Na3AsS4 (Pmn21) was studied in M08-HX, where its strong optical absorption onset E_onset at 10 μm⁻¹ equals 6.255 eV, its reflectivity at 589 nm equals 7.478 %, its 589 nm refractive index equals 1.753, its 589 nm extinction coefficient equals 0.000, its 193 nm refractive index equals 2.311 and its 193 nm extinction coefficient equals 0.311.
Zr₂N₂Te (P6₃/mmc, No. 194) was studied in PET-OMAD-S (machine-learned potential) (remark: without LO-TO splitting), where its highest-frequency Γ mode without LO–TO splitting equals 569 cm^-1.
Within WC, Cd substituting for Zn (site 2 of 5) in Ag3CuZn12 (P4/mmm) (8.33% Cd) is found to have a density of states within about 0.4 eV of the Fermi energy of 0.278 states/eV per atom.
Within OFR2, ZrTiSi (I4/mmm, No. 139) is found to have a density of states within about 0.2 eV of the Fermi energy of 0.962 states/eV per atom.
Ca₃ZnAl₃Sn₂ (P-62m, No. 189) was studied in HSE06 hybrid DFT, where its calculated electronic band gap equals 0.00 eV.
Within r2SCAN meta-GGA, W₄C₃Si (P6₃/mmc, No. 194) is found to have an E_form of 0.20 eV/atom.
Within SevenNet-0 (machine-learned potential), neutral antisite indium on the nickel sublattice (InNi) in NiAgIn₄ (P4/mmm, No. 123) (24-atom host supercell, chemical potentials taken from the elemental phases) (remark: doubtful: the cell, or its vacuum, may be too small for this result) is found to have a formation enthalpy of 1.05 eV.
Within GGA-PBEsol, neutral antisite rhodium on the gold sublattice (RhAu) (4-fold site) in La₂RhAu₃Zn₄ (P-4m2, No. 115) (cell size N_atoms = 30) is found to have a density of states within about 0.4 eV of the Fermi energy of 0.560 states/eV per atom.
Within HISS, Ag₂CuSbTe₄ (I-42m, No. 121) is found to have a calculated electronic band gap of 0.00 eV.
Within r2SCAN meta-GGA, the (1 0 0) facet of Ti₂Mo₃ (C2/m, No. 12) (12.7-Å-thick slab) is found to have a nearest-neighbor distance averaged over all atoms of 2.595 angstrom, a slab thickness between the outermost nuclei of 11.13 angstrom and a shortest interatomic distance of 2.489 angstrom.
CrMnAl (I4mm, No. 107) was studied in GGA-PBEsol, where its density of states within about 0.2 eV of the Fermi energy equals 0.510 states/eV per atom, its avg. Fermi velocity vF equals 3.256 10⁵ m/s, its isotropic shear modulus μ (Hill approximation) equals 140.9 GPa, its E_Hill equals 346.5 GPa, its elastic stiffness constant C11 equals 408.4 GPa and its elastic stiffness constant C12 equals 105.0 GPa.
Within DFT-LDA, Cd₆Te₅Se (I222, No. 23) is found to have a density of states within about 0.4 eV of the Fermi energy of 0.058 states/eV per atom.
BaCaIr₂N₂ (P-4m2, No. 115) was studied in r2SCAN meta-GGA, where its unit-cell parameter a equals 3.751 angstrom and its unit-cell edge length c equals 7.895 angstrom.
Co4ZnAl5 (P4/mmm) was studied in GGA-PBEsol, where its density of states within about 0.2 eV of the Fermi energy equals 0.525 states/eV per atom, its isotropic shear modulus μ (Hill approximation) equals 69.50 GPa, its E_Hill equals 181.1 GPa, its elastic stiffness constant C11 equals 250.2 GPa, its elastic stiffness constant C12 equals 110.8 GPa and its elastic stiffness constant C13 equals 134.3 GPa.
The (010) surface of PbFe2SnO6 (Pmn21) (11.0 Å film) was studied in GGA-PBEsol (remark: not the ground state), where its specific surface energy equals 0.49 J/m^2.
Within GGA-PBEsol, a neutral As vacancy (4-fold site) in Ca3Cu2Mn2As4 (P-3m1) (33-atom cell) is found to have a density of states within about 0.4 eV of the Fermi energy of 0.404 states/eV per atom, a total spin moment per cell of 0.069 Bohr magnetons and a largest local magnetic moment (spin contribution) of 3.664 Bohr magnetons.